BaAg2Ta2O7 (I4/mmm) by DFT-r2SCAN (remark: without LO-TO splitting) => highest Γ-point phonon frequency 765 cm⁻¹